Computed values

- Pt(111) without adsorbates, one impact of a neutral 6.8 eV Xe atom, 30° off normal, 0 K slab, initial line of flight 0.97 and 1.60 Å from two Pt atoms of the top layer, depth z positive into the slab from the outermost host atom: r2SCAN molecular dynamics (remark: one trajectory, not a mean) depth z of the projectile 1.3 fs into the simulation -4.19 Å, depth z of the projectile 24 fs into the simulation -3.56 Å, depth z of the projectile 44.4 fs into the simulation -3.00 Å, depth z of the projectile 65.1 fs into the simulation -2.44 Å, depth z of the projectile 88.9 fs into the simulation -1.95 Å, depth z of the projectile 94 fs into the simulation -1.91 Å
- fluorinated monoclinic HfO2(-111), with 18.3 F per nm², one impact of a neutral 25 eV Ar atom, incident along the normal, aimed at a point 0.1 Å from the highest atom, which is F, on a line that passes 0.08 Å from F 1.8 Å above the top and 0.69 Å from Hf at the top, slab at 0 K, depths below the host's highest atom, negative above it: r2SCAN molecular dynamics (remark: one trajectory, not a mean) depth z of the projectile 97.9 fs into the simulation -3.33 Å
- W(100) without adsorbates, one impact of a neutral 15 eV He atom, normally incident, aimed 0.81 Å from a top-layer W atom and 1.67 Å from one 1.5 Å deep, substrate temperature 0 K, depths relative to the highest substrate atom, negative above it: r2SCAN molecular dynamics (remark: one trajectory, not a mean) depth z of the projectile 14.1 fs into the simulation -0.60 Å, depth z of the projectile 16.8 fs into the simulation -0.55 Å, depth z of the projectile 22.5 fs into the simulation -0.63 Å, depth z of the projectile 28.5 fs into the simulation -1.54 Å, depth z of the projectile 31.1 fs into the simulation -2.08 Å, depth z of the projectile 36.1 fs into the simulation -3.16 Å
- Si(100)-2×1 fully covered by Br-Si-Si-Br dimers, one impact of a neutral 25 eV H atom, incident along the normal, on a line that passes 0.93 Å from Br 2.1 Å above the top and 0.70 Å from Si at the top, slab at 0 K, at the moment of the greatest force on the projectile: r2SCAN molecular dynamics (remark: the slab is thin for this impact; one trajectory, not a mean) projectile depth d below the host's uppermost atom (d < 0 above it) -2.33 Å
- amorphous SiO2 with 1.4 free OH per nm², one impact of a neutral 50 eV Ar atom, incident at 30° from the normal, on a line that passes 1.84 Å from O 1.0 Å below the top and 1.53 Å from O 2.8 Å below the top, slab at 0 K, depths below the host's highest atom, negative above it: r2SCAN molecular dynamics (remark: the slab is thin for this impact; one trajectory, not a mean; a learned potential made the glass) depth z of the projectile 26.4 fs into the simulation 2.05 Å, depth z of the projectile 30.8 fs into the simulation 2.62 Å, depth z of the projectile 48.3 fs into the simulation 4.85 Å, depth z of the projectile 69.2 fs into the simulation 6.94 Å, depth z of the projectile 80.6 fs into the simulation 7.64 Å, depth z of the projectile 93.1 fs into the simulation 8.23 Å
- (0001) plane of graphite, one impact of a neutral 42 eV Ar atom, normal incidence, aimed 0.1 Å from the center of the widest gap in the top layer, impact parameters 1.32 and 1.36 Å to two top-layer C atoms, slab temperature 0 K, depth measured from the topmost host atom (negative above it): r2SCAN molecular dynamics (remark: one trajectory, not a mean) depth z of the projectile 0.9 fs into the simulation -3.17 Å, depth z of the projectile 5.5 fs into the simulation -2.52 Å, depth z of the projectile 10.1 fs into the simulation -1.87 Å, depth z of the projectile 15.2 fs into the simulation -1.23 Å, depth z of the projectile 17.7 fs into the simulation -0.99 Å, depth z of the projectile 24.9 fs into the simulation -0.55 Å
- Cu(111) without adsorbates, one impact of a neutral 5 eV F atom, normal incidence, aimed 0.1 Å from the topmost Cu atom, impact parameters 0.10 Å to top-layer Cu and 1.36 Å to Cu lying 2.1 Å below the top, slab temperature 0 K, depth measured from the topmost host atom (negative above it): r2SCAN molecular dynamics (remark: one trajectory, not a mean) depth z of the projectile 54.6 fs into the simulation -2.82 Å, depth z of the projectile 70.7 fs into the simulation -3.40 Å
- Si0.5Ge0.5(100)-(2×1), with one Cl on each dimer atom, one impact of a neutral 25 eV Ar atom, incident along the normal, on a line that passes 1.58 Å from Cl 1.9 Å above the top and 1.82 Å from Si 2.5 Å below the top, slab at 0 K, depths below the host's highest atom, negative above it: r2SCAN molecular dynamics (remark: one trajectory, not a mean) depth z of the projectile 1.2 fs into the simulation -5.21 Å, depth z of the projectile 7.1 fs into the simulation -4.56 Å, depth z of the projectile 13 fs into the simulation -3.91 Å, depth z of the projectile 19.1 fs into the simulation -3.26 Å, depth z of the projectile 24.4 fs into the simulation -2.75 Å, depth z of the projectile 25.8 fs into the simulation -2.62 Å